Calculated properties

molybdenum (Mo), slab model of the (110) surface, ca. 9 Å thick by PBE → lattice constant a 3.163 Å, lattice constant b 4.473 Å, mean distance to the nearest neighbour 2.661 Å, height between the outermost atoms 6.528 Å